Computed values

A neutral Zn monovacancy in ZnAl2SeTe3 (P1, No. 1) (35-atom simulation cell, with respect to the elemental phases) was studied in PBEsol, where its E_f equals 2.23 eV.
The (001) surface of Nb6WMo5 (Immm) (6.8 Å film) was studied in BEEF-vdW, where its density of states within about 0.2 eV of the Fermi energy equals 1.236 states/eV per atom.
Sc5RuPd4 (P4/mmm, No. 123) was studied in PET-OMat-S (machine-learned potential), where its enthalpy of formation equals -0.85 eV/atom.
Within HSE06, a Ti4GaGeN2(11-20) slab (P-6m2, No. 187) (film thickness 6.0 Å) is found to have a density of states within about 0.2 eV of the Fermi energy of 0.360 states/eV per atom.